Calculated properties

r²SCAN-D4//ωB97X-D3(BJ) gives the gas-phase reaction CoCl2 + HI → CoClI + HCl (remark: the same calculation in ωB97M-V missed its lab check on transition metals' reaction enthalpies) a reaction enthalpy at 298 K of -16.3 kJ/mol.
ωB97M(2)//PBE0-D3(BJ) predicts that the gas-phase reaction SiH3(NiPr2) + H2O → SiH2(NiPr2)(OH) + H2 has a reaction enthalpy at 298 K of -96.7 kJ/mol.
ωB97M(2)//PBE0-D3(BJ) predicts that the gas-phase reaction Ru(EtCp)(dmpd) + H2 → Ru(dmpd)H + EtCpH (dmpd: 2,4-dimethylpentadienyl) (remark: not checked against measurements; far from the other functionals) has a reaction enthalpy at 298 K of 335.3 kJ/mol.
ωB97M(2)//PBE0-D3(BJ) predicts that the gas-phase reaction Sn(iPr)(NMe2)3 + NH3 → Sn(iPr)(NH2)(NMe2)2 + HNMe2 (remark: not checked against measurements) has a reaction enthalpy at 298 K of 3.3 kJ/mol.
RPBE//PBE0-D3(BJ) gives the gas-phase reaction MoO2I → MoOI + O (remark: not checked against measurements) a reaction enthalpy at 298 K of 638.3 kJ/mol.
ωB97M-V//PBE0-D3(BJ) gives the gas-phase reaction SiHCl3 → SiCl2 + HCl (remark: not checked against measurements) a reaction enthalpy at 298 K of 221.8 kJ/mol.
PW6B95-D3(BJ)//ωB97X-D3(BJ) gives the gas-phase reaction H2O + cyclo[NHSiH2NHSiH2] → NH2SiH2NHSiH2OH (second reactant: a molecular model of a silazane ring of two Si; surface modeled: silicon nitride) (remark: not checked against measurements; a structure keeps a stray imaginary mode) a reaction enthalpy at 298 K of -125.3 kJ/mol.
CCSD(T)//ωB97X-D3(BJ) predicts that the gas-phase silylation InCl3 + SiH4 → In(SiH3)Cl2 + HCl (remark: not checked against measurements) has a reaction enthalpy at 298 K of 55.5 kJ/mol.
r²SCAN-D4//ωB97X-D3(BJ) gives the gas-phase reaction Hf(CH3O)3Cp + cyclo[CH2SiH2CH2SiH2] → Hf(CH2SiH2CH2SiH2OCH3)(CH3O)2Cp (second reactant: a molecular model of a carbosilane ring of two Si; surface modeled: a low-k organosilicate) (remark: not checked against measurements; the new group bends back onto the metal, which a surface may not allow; the bond is only partly broken in the product) a reaction enthalpy at 298 K of -52.5 kJ/mol.
PW6B95-D3(BJ)//ωB97X-D3(BJ) predicts that the ligand-exchange pathway from WCl6 + Si2H6 to WHCl5 + SiH3SiH2Cl in the gas phase (remark: not checked against measurements) has a reaction enthalpy at 298 K of 1.8 kJ/mol.
PBE0-D3(BJ) gives the gas-phase reaction HfCl3(NHtBu) → HfCl3(NH2) + Me2C=CH2 (remark: not checked against measurements) a reaction enthalpy at 298 K of 81.6 kJ/mol and a reaction entropy at 298 K and 1 bar of 199 J/(mol K).
ωB97M-V//ωB97X-D3(BJ) gives gas-phase abstraction from GaF3 by atomic hydrogen to form GaF2 and HF a reaction enthalpy at 298 K of -56.4 kJ/mol, a Gibbs energy of reaction at 100 °C and 1 bar of -73.4 kJ/mol, a Gibbs energy of reaction at 200 °C and 1 bar of -77.6 kJ/mol, a Gibbs energy of reaction at 300 °C and 1 bar of -81.6 kJ/mol and a Gibbs energy of reaction at 400 °C and 1 bar of -85.4 kJ/mol.
r²SCAN-D4//ωB97X-D3(BJ) gives the gas-phase reaction CH3CH2OH + Si(O)(OSiH3)2 → Si(OH)(OSiH3)2(OCH2CH3) (second reactant: a molecular model of a silanone, which is an Si=O; surface modeled: silica) (remark: not checked against measurements) a reaction enthalpy at 298 K of -302.7 kJ/mol.
ωB97M-V//PBE0-D3(BJ) gives the gas-phase reaction SiF3(OEt) → SiF3(OH) + C2H4 (remark: not checked against measurements) a reaction enthalpy at 298 K of 57.8 kJ/mol, a Gibbs energy of reaction at 298 K and 1 bar of 11 kJ/mol, a Gibbs energy of reaction at 500 K and 1 bar of -23 kJ/mol and a Gibbs energy of reaction at 700 K and 1 bar of -58 kJ/mol.
RPBE//PBE0-D3(BJ) gives the gas-phase reaction Al(CH2CHCH2)(C2H5)2 → Al(CH2CHCH2) + CH3CH2CH2CH3 (remark: not checked against measurements) a reaction enthalpy at 298 K of 65.7 kJ/mol.
ωB97M-V//PBE0-D3(BJ) predicts that the gas-phase reaction AlH2(NEt2) → AlH3 + EtN=CHMe (remark: not checked against measurements) has a reaction enthalpy at 298 K of 167.5 kJ/mol, a Gibbs energy of reaction at 298 K and 1 bar of 119 kJ/mol, a Gibbs energy of reaction at 500 K and 1 bar of 85 kJ/mol and a Gibbs energy of reaction at 700 K and 1 bar of 52 kJ/mol.
CCSD(T)//PBE0-D3(BJ) predicts that the gas-phase reaction InF3 + NH3 → InF2(NH2) + HF (remark: not checked against measurements) has a reaction enthalpy at 298 K of 16.7 kJ/mol.
PBE0-D3(BJ)//ωB97X-D3(BJ) gives the gas-phase reaction Ru(C2H5)Cp(CO) + cyclo[NHSiH2NHSiH2] → RuH(cyclo[NSiH2NHSiH2])(C2H5)Cp(CO) (second reactant: a molecular model of a silazane ring of two Si; surface modeled: silicon nitride) (remark: not checked against measurements; a structure keeps a stray imaginary mode; a species has a lower, rearranged form) a reaction enthalpy at 298 K of 48.6 kJ/mol.
CCSD(T)//PBE0-D3(BJ) predicts that the gas-phase reaction Ag(OMe) → AgH + HCHO (remark: not checked against measurements) has a reaction enthalpy at 298 K of 35.8 kJ/mol.
CCSD(T)//PBE0-D3(BJ) predicts that the gas-phase reaction SiBr(CH3)3 → Si(CH3)3 + Br (remark: not checked against measurements) has a reaction enthalpy at 298 K of 419.8 kJ/mol.
r²SCAN-D4//PBE0-D3(BJ) gives the gas-phase reaction Co(EtCp)2 → Co + [CH3][CH2][C]1[CH][CH][CH][CH]1[CH]1[CH][CH][CH][C]1[CH2][CH3] (remark: not checked against measurements; a ground state's spin is unsure) a reaction enthalpy at 298 K of 481.5 kJ/mol.
r²SCAN-D4//PBE0-D3(BJ) predicts that the gas-phase reaction CF2CCHCCF → CFCCHCCF + F (remark: not checked against measurements) has a reaction enthalpy at 298 K of 450.1 kJ/mol.
PBE0-D3(BJ)//ωB97X-D3(BJ) predicts that the gas-phase silylation SiH(CH3)3 + SiH4 → CH3SiH(CH3)SiH3 + CH4 (remark: not checked against measurements) has a reaction enthalpy at 298 K of -6.1 kJ/mol.
optB88-vdW//PBE0-D3(BJ) predicts that the gas-phase reaction Si(CH3)3(OC(CF3)(CHC(CF3)(O))) → Hhfac + Si(CH2)(CH3)2 (Hhfac: hexafluoroacetylacetone (enol)) (remark: not checked against measurements) has a reaction enthalpy at 298 K of 278.5 kJ/mol.